Calculated properties

Calculations on LiCu3Se3 (space group No. 148) with r²SCAN+rVV10 yield a magnetic moment of 0.00 μB per atom.
With r²SCAN, we obtain for GdNiGe2 (space group No. 63) a magnetic moment of 0.00 μB per atom.
With r²SCAN+U, we obtain for Pb2NiTeO6 (space group No. 148) a magnetic moment of 0.00 μB per atom.
Calculations on KAu3(CN)4 (space group No. 166) with r²SCAN yield a magnetic moment of 0.00 μB per atom.
Calculations on In2AlN3 (space group Cmc21) with r²SCAN yield a magnetic moment of 0.00 μB per atom.
Calculations on HfOs2 (space group Fd-3m) with r²SCAN yield a magnetic moment of 0.00 μB per atom.
Calculations on Li2SrBeF6 (space group No. 1) with HSE06 yield a magnetic moment of 0.00 μB per atom.
Calculations on Tl2Cu3O4 (space group No. 139) with rev-vdW-DF2 yield a magnetic moment of 0.00 μB per atom.